Within HSE12, Sc₃VO₄Cl₄ [No. 42] is found to have a magnetic moment per atom of 0.17 μB per atom. Within PBEsol, Ca₄AsSeSCl [No. 119] (-1% uniaxial strain along [100]) is found to have a lowest Γ-point phonon frequency excluding acoustic modes (imaginary reported as negative) of 89.00 cm-1. Mo₂O₃ (molybdenum oxide) [No. 167] (+0.5% uniaxial strain along [11-20]) was studied in TASK, where its density of states within about 0.2 eV of the Fermi energy equals 0.132 states/eV per atom. Mg₃V₂O₈ (magnesium vanadium oxide) [No. 64] (+1% biaxial strain in the (001) plane, other dimensions held) was studied in r²SCAN, where its lowest Γ-point phonon frequency excluding acoustic modes (imaginary reported as negative) equals 144.2 cm-1, its mean clamped-ion dielectric constant equals 3.537 and its n_avg (long-wavelength limit, mean over directions) equals 1.881. Zr₂TiZn intermetallic [No. 123] was studied in HSE06, where its K0 equals 103 GPa. BaSr₃Pd intermetallic [No. 221] was studied in PBEsol, where its electrical resistivity at 300 K equals 28.1 μΩ·cm. CaAg₅ intermetallic [No. 191] was studied in r²SCAN, where its electrical resistivity at 300 K equals 6.9 μΩ·cm. Within r²SCAN, V₁₀CuAg intermetallic [No. 12] is found to have a density of states within about 0.4 eV of the Fermi energy of 1.038 states/eV per atom and a highest Γ-point phonon frequency of the simulation cell of 302.4 cm-1. Within r²SCAN, HfCo₂In intermetallic [No. 225] is found to have an E_f of -0.27 eV atom⁻¹. CrBiO4 [C2/c] was studied in r2SCAN+rVV10, where its atomic volume equals 12.5 A^3/atom. Within BEEF-vdW, TiRu₇ intermetallic [No. 187] is found to have a density of states within about 0.2 eV of the Fermi energy of 1.067 states/eV per atom. Within r²SCAN, Cu₂CdSnSTe₃ [No. 8] (at 0.5 GPa) is found to have a d_max from Cu to its first coordination shell of 2.282 Å and a volumetric strain of -0.912 %.